Computed values

1. decomposition of SiF$_2$I* into SiF$_2$* and I* over the Mo/Si-terminated (110) facet of MoSi$_2$ in its tetragonal phase: rev-vdW-DF2 (remark: this method missed its lab check; no saddle, and the path may rise further; the top lies below the separated reactants or products) proposed-path barrier height above the adsorbed initial state 0.04 eV
2. reaction I2* → 2 I* on Al-terminated D023-ZrAl3(110): optB88-vdW//rev-vdW-DF2 (remark: the same calculation in rev-vdW-DF2 missed its lab check; no saddle was found on the path) proposed-path barrier height above the adsorbed initial state 0.01 eV, E$_{max}$(proposed path) − E(gas-phase reactant) -1.58 eV
3. reaction Al(CH$_3$)$_2$Cl* → Al(CH$_3$)$_2$* + Cl* on Al/Ir-terminated IrAl(110) precovered with 7.8 Cl per nm², slab cell with a surface area of 1.02 nm²: rev-vdW-DF2 (remark: this method missed its lab check on clean surfaces' barriers; the surface itself rearranges; the layer rearranges into a higher form than its reference, and a lower one may exist; an adsorbed state may be short-lived; it may split as it lands; no saddle was found on the path; the reactant is unbound in this method, so this means little) proposed-path barrier height above the adsorbed initial state 0.89 eV
4. the reaction Pt(CH3)3(Cp)* → Pt(cyclo[CCHCHCHCH])(CH3)3* + H* on Si-terminated PtSi(011) (axes b < a < c) precovered with 15.8 Si per nm², 1.58 nm² cell: rev-vdW-DF2 (remark: this method missed its lab check on clean surfaces' barriers; the search may have missed a lower arrangement of the layer; the barrier may be far too high, as the top wasn't joined to the reactant; no saddle, as the path falls straight to the products) proposed-path barrier height above the adsorbed initial state 0.73 eV, E$_{max}$(proposed path) − E(gas-phase reactant) 0.10 eV
5. MoO(HCl)(NH)_ads → MoO(NH)_ads + HCl_ads on Mo$_2$N(001) (β phase, Mo/N surface termination): rev-vdW-DF2 (remark: this method missed its lab check; the program warned about an electronic state; no saddle was found on the path) proposed-path barrier height above the adsorbed initial state 0.32 eV
6. the reaction Ni(CO)4* → Ni(CO)3* + CO* on Al/Ni-terminated NiAl(110): RPBE//rev-vdW-DF2 (remark: no saddle was found on the path) proposed-path barrier height above the adsorbed initial state 0.00 eV, E$_{max}$(proposed path) − E(gas-phase reactant) -0.39 eV
7. the reaction CH3C(CH2)(CH3)N* → CH3C(CH2)CH3* + N* on Si-terminated Mo3Si(110) precovered with 14.8 N per nm², 1.35 nm² cell: r²SCAN+rVV10//rev-vdW-DF2 (remark: the same calculation in rev-vdW-DF2 missed its lab check on clean surfaces' barriers; the surface itself rearranges; the layer rearranges into a lower form than its reference; the layer has a lower arrangement that the search missed; counts from the reactant's rearranged layer; the top may be too high, as its layer is in a higher form than the reactant's; may include a further rebuilding of the surface; no saddle, and the path may rise further) proposed-path barrier height above the adsorbed initial state 1.79 eV, E$_{max}$(proposed path) − E(separately adsorbed products) 0.14 eV
8. ZnCl$_2$* dissociation to ZnCl* + Cl* at the (110) surface of tungsten: RPBE//rev-vdW-DF2 (remark: no saddle was found on the path) proposed-path barrier height above the adsorbed initial state 0.00 eV